* HgPt₂Sc in P4/mmm: PBEsol reflectance at 589 nm 52.46 %, refractive index at 589 nm 3.859, extinction coefficient at 589 nm 2.977, extinction coefficient at 193 nm 1.831
* RuIrCo in P3m1, at 8 GPa: LAK net magnetic moment 0.8 μB per atom
* Mn₂Ir₃Mo in C2/m: PBEsol (remark: not the ground state) density of states within about 0.2 eV of the Fermi level 1.159 states/eV per atom, spin polarisation near the Fermi level 0.10 %, shear modulus (Hill average) 155.5 GPa, Young's modulus (Hill average) 383.6 GPa, largest spin moment on one atom 1.430 μB, Poisson's ratio (Hill average) 0.234
* Sn₄AgAuCuCo in Cm: r2SCAN net magnetic moment 0.1 μB per atom